Simulation summary

Formula; Space group; Case; Method; Remark; Substitution energy [eV]
cubic tungsten trioxide; -; Au-on-W substitution (AuW), 1 in 8; DFT (LDA); doubtful: it includes the strain energy of another functional's geometry; 11.63
CaAgAsO4; I-4; K substituting for Ca, 1 in 4; DFT-PBEsol; -; 3.43
IPdTe; P42/mmc, No. 131; Co-on-Pd substitution (CoPd), 1 in 8; r2SCAN+rVV10; -; 0.25
Pd6ScZr; P4/mmm, No. 123; Hf-on-Zr substitution (HfZr), 1 in 4; r2SCAN+rVV10; doubtful: it includes the strain energy of another functional's geometry; -0.17
MgPb2Se3; P-3m1; Br substituting for Se (site 3 of 4), 1 in 18; DFT (r2SCAN); -; 0.15
B13C2; R-3m, No. 166; In-on-B substitution (InB) (next to 2 C), 1 in 26; SCAN; doubtful: it includes the strain energy of another functional's geometry; 2.88
Sn2Ge2SeTe3; R3m; Bi substituting for Ge (next to 3 Se and 3 Te), 1 in 8; DFT-PBEsol; -; 0.29
AuIn2Pd; P4/mmm, No. 123; Mn-on-Pd substitution (MnPd), 1 in 8; MACE-MPA-0 (machine-learned potential); -; 1.51
2H-MoTe2; P63/mmc; P substituting for Mo, 1 in 8; DFT (LDA); doubtful: it includes the strain energy of another functional's geometry; 2.75
Ru2Pt3; R-3m; Ag substituting for Pt (next to 12 Pt), 1 in 21; hybrid DFT (HSE06); doubtful: it includes the strain energy of another functional's geometry; 0.29
B6Hf2Sc; P-31m, No. 162; Zr-on-Hf substitution (ZrHf), 1 in 12; DFT (r2SCAN); -; 0.10
Ba2LaNbO6; C2/m, No. 12; Ag-on-Nb substitution (AgNb), 1 in 4; BLYP; doubtful: it includes the strain energy of another functional's geometry; 11.88
Au2Pt3; P-3m1, No. 164; Cu-on-Au substitution (CuAu), 1 in 14; r2SCAN+SOC; doubtful: it includes the strain energy of another functional's geometry; -0.48
Au2Pt7Sr3; C2/m, No. 12; In-on-Au substitution (InAu), 1 in 6; DFT (r2SCAN); -; -0.38
kotulskite (palladium monotelluride); -; Zr-on-Pd substitution (ZrPd), 1 in 16; SG4; doubtful: it includes the strain energy of another functional's geometry; -0.49
Cu7Si; Fm-3m, No. 225; As-on-Si substitution (AsSi), 1 in 4; DFT (r2SCAN); -; 0.66
orthorhombic CuO2Sr; -; N-on-O substitution (NO) (3-fold site), 1 in 16; DFT-PBEsol; -; 3.28
CuRh3Y2; R-3m, No. 166; Ag-on-Cu substitution (AgCu), 1 in 4; MACE-MPA-0 (machine-learned potential); -; 0.44
MoRuV; P4/nmm, No. 129; Fe-on-vanadium substitution (Fe_V), 1 in 8; DFT (r2SCAN); -; 1.13
Au2Nb; P6/mmm, No. 191; Pb-on-Nb substitution (PbNb), 1 in 9; DFT-PBEsol; doubtful; 1.93
ilmenite nickel titanate; -; Mo-on-Ti substitution (MoTi), 1 in 8; hybrid DFT (HSE06); "not the ground state; doubtful: it includes the strain energy of another functional's geometry"; 4.54
Au8Pd3; C2/m, No. 12; Hg-on-Au substitution (HgAu) (site 3 of 4), 1 in 24; vdW-DF2; doubtful: it includes the strain energy of another functional's geometry; -0.66
Sc3RhGa3Si2; P31m; Mg substituting for Sc, 1 in 9; hybrid DFT (HSE06); doubtful: it includes the strain energy of another functional's geometry; 1.53
Ta2WMo; Fm-3m; V substituting for Mo, 1 in 8; hybrid DFT (HSE06); -; 0.39